When the (001) surface of rock-salt InN (Fm-3m) (4.7 Å film) is calculated with LDA, the electronic density of states near the Fermi level (within about 0.2 eV) is 0.102 states/eV per atom.

We ran PBE on a (010) slab of NiPdSi<sub>2</sub> (Pmc2<sub>1</sub>, no. 26) (film 5.8 angstroms in thickness) and found that its electronic density of states near the Fermi level (within about 0.2 eV) is 0.570 states/eV per atom.

We ran PBE on a (100) slab of PdFeZrSi<sub>2</sub> (I-4m2, no. 119) (film 3.9 angstroms in thickness) (remark: doubtful) and found that its electronic density of states near the Fermi level (within about 0.2 eV) is 0.763 states/eV per atom.

We ran WC on a (0001) slab of hcp Ru (P6<sub>3</sub>/mmc, no. 194) (film 8.6 angstroms in thickness) and found that its electronic density of states near the Fermi level (within about 0.2 eV) is 1.258 states/eV per atom.

When the (110) surface of TiAg (P4/nmm) (4.0 Å film) is calculated with LDA, the electronic density of states near the Fermi level (within about 0.2 eV) is 1.285 states/eV per atom.

We ran r²SCAN on a (10-10) slab of Ga<sub>4</sub>PtRhLi<sub>2</sub> (R-3m, no. 166) (film 3.8 angstroms in thickness) and found that its electronic density of states near the Fermi level (within about 0.2 eV) is 0.476 states/eV per atom.

We ran LDA on a nanosheet of TiS<sub>2</sub> (P-3m1, no. 164) (layer count 2) (remark: doubtful) and found that its electronic density of states near the Fermi level (within about 0.2 eV) is 0.170 states/eV per atom.

We ran LDA on FeCoNi (C2/m) (remark: doubtful) and found that its electronic density of states near the Fermi level (within about 0.2 eV) is 1.605 states/eV per atom and its spin polarization ratio near the Fermi energy is 4.11 %.

When the (111) surface of L12 PdCu3 (Pm-3m) (8.6 Å film) is calculated with PBE, the electronic density of states near the Fermi level (within about 0.2 eV) is 0.322 states/eV per atom.

We ran WC on a (001) slab of rocksalt YSb (film 15.3 angstroms in thickness) and found that its electronic density of states near the Fermi level (within about 0.2 eV) is 0.144 states/eV per atom.

When a (110) slab of ordered Hf<sub>0.5</sub>Zr<sub>0.5</sub>C (P4/mmm, no. 123) (film 4.7 angstroms in thickness) is calculated with PW91 (remark: doubtful), the electronic density of states near the Fermi level (within about 0.2 eV) is 0.080 states/eV per atom.

We ran r²SCAN on a (001) slab of Cu2Sb-type AlMnGe (film 11.7 angstroms in thickness) and found that its electronic density of states near the Fermi level (within about 0.2 eV) is 0.612 states/eV per atom, its spin polarization ratio near the Fermi energy is 7.98 % and its maximum spin magnetic moment on a single atom is 3.011 Bohr magnetons.

When tetragonal SnP is calculated with PBEsol, the electronic density of states near the Fermi level (within about 0.2 eV) is 0.250 states/eV per atom and the avg. Fermi velocity v<sub>F</sub> is 13.57 10⁵ m/s.

When a (100) slab of BiAlW (I4mm, no. 107) (film 5.3 angstroms in thickness) is calculated with WC, the electronic density of states near the Fermi level (within about 0.2 eV) is 0.687 states/eV per atom.

We ran revPBE on a (111)-oriented film of ScMg<sub>3</sub> (~8 Å thick) and found that its electronic density of states near the Fermi level (within about 0.2 eV) is 1.003 states/eV per atom.

When a (001) slab of δ-TiN (film 10.6 angstroms in thickness) is calculated with PW91, the electronic density of states near the Fermi level (within about 0.2 eV) is 0.435 states/eV per atom.

When a (0001) film of La (about 12 Å thick, with Y for the outermost La) is calculated with LDA, the electronic density of states near the Fermi level (within about 0.2 eV) is 1.752 states/eV per atom.

When the (001) surface of Ti4NbN5 (Immm) (22.6 Å film) is calculated with LDA, the electronic density of states near the Fermi level (within about 0.2 eV) is 0.418 states/eV per atom.

We ran LDA on a sheet of ZrMoS4 (Pmmn) (1 layer) and found that its electronic density of states near the Fermi level (within about 0.2 eV) is 0.585 states/eV per atom.

We ran r²SCAN on a (110) slab of Ru<sub>2</sub>TaTi (P4/mmm, no. 123) (film 6.5 angstroms in thickness) and found that its electronic density of states near the Fermi level (within about 0.2 eV) is 0.737 states/eV per atom.

We ran r²SCAN on a (100)-oriented film of RhGe (t ≈ 9 Å, outermost Ge atoms replaced with Sb) and found that its electronic density of states near the Fermi level (within about 0.2 eV) is 0.667 states/eV per atom.

We ran PBEsol on TiTaCN (R3m) and found that its electronic density of states near the Fermi level (within about 0.2 eV) is 0.326 states/eV per atom and its avg. Fermi velocity v<sub>F</sub> is 6.848 10⁵ m/s.

When a nanosheet of GaIn<sub>2</sub>Se<sub>4</sub> (P3m1, no. 156) (layer count 2) is calculated with optB88-vdW, the electronic density of states near the Fermi level (within about 0.2 eV) is 0.433 states/eV per atom.

We ran PBE+D3(BJ) on a nanosheet of ZrSeTe (P3m1, no. 156) (layer count 2) and found that its electronic density of states near the Fermi level (within about 0.2 eV) is 0.254 states/eV per atom.

When the (111) surface of L12 Fe3Ni (Pm-3m) (4.0 Å film) is calculated with PBE, the electronic density of states near the Fermi level (within about 0.2 eV) is 1.153 states/eV per atom, the spin polarization ratio near the Fermi energy is -68.70 % and the maximum spin magnetic moment on a single atom is 2.663 Bohr magnetons.

We ran AM05 on the (10-10) surface of Mg2Cu3Si (P63/mmc) (4.3 Å film) (remark: doubtful) and found that its electronic density of states near the Fermi level (within about 0.2 eV) is 0.459 states/eV per atom.

When a (001) slab of Pd (Fm-3m, no. 225) (film 21.3 angstroms in thickness) is calculated with rVV10, the electronic density of states near the Fermi level (within about 0.2 eV) is 2.146 states/eV per atom.

When CuZrSi<sub>2</sub> (P4/nmm, no. 129) is calculated with PBE, the electronic density of states near the Fermi level (within about 0.2 eV) is 0.405 states/eV per atom.

When the (010) surface of FeNiB2 (Pmn21) (20.8 Å film) is calculated with PBEsol (remark: doubtful), the electronic density of states near the Fermi level (within about 0.2 eV) is 0.577 states/eV per atom.

We ran PBE on a (11-20) slab of VSc<sub>2</sub> (P-6m2, no. 187) (film 11.7 angstroms in thickness) and found that its electronic density of states near the Fermi level (within about 0.2 eV) is 1.054 states/eV per atom, its spin polarization ratio near the Fermi energy is -28.11 % and its maximum spin magnetic moment on a single atom is 2.856 Bohr magnetons.

When NiTe (R-3m, no. 166) is calculated with PBE+D3(BJ), the electronic density of states near the Fermi level (within about 0.2 eV) is 0.650 states/eV per atom and the avg. Fermi velocity v<sub>F</sub> is 5.294 10⁵ m/s.

When a (110)-oriented film of Au (t ≈ 9 Å, outermost Au atoms replaced with Ag) is calculated with rSCAN, the electronic density of states near the Fermi level (within about 0.2 eV) is 0.309 states/eV per atom.